Computed values

Crystal  Case  Functional  Remark  Length of the breaking C-H bond in the transition state [Å]  Magnitude of the TS imaginary frequency with the slab atoms held fixed [cm⁻¹]  q_Bader(ads) at the TS [e]  ZPVE correction to the forward barrier height [eV]
the reaction HCHO* → HCO* + H* on Ir(111) precovered with 3.1 acac per nm²  1.61 nm² cell, acac: acetylacetonate  rev-vdW-DF2  the layer has a lower arrangement that the search missed; the layer rearranges into a higher form than its reference, and a lower one may exist; the search may have missed a lower arrangement of the layer; the saddle is mainly another motion than the bond's breaking  1.17  102  -0.53  -0.07